With RPBE ΔSCF on r²SCAN+rVV10 geometries, we obtain for a surface Cu atom (bonded to 9 Cu, and to O of the adsorbate; 0.1 Å above the adsorbate-free surface's top heavy atom) beside intact adsorbed CF3COOH on clean Cu(111) (θ = 1.14 nm⁻²) (remark: its lab check passed, but had no case like this) a Cu 2p3/2 core-level binding energy (CLBE, Fermi-level reference, aligned to one measured peak) of 932.47 eV and a Cu 2p3/2 binding energy shift relative to the substrate peak of -0.34 eV.